Li$_4$SbVO$_6$ (C2) by AM05+U => largest single-site spin moment (m$_{max}$) 1.894 Bohr magnetons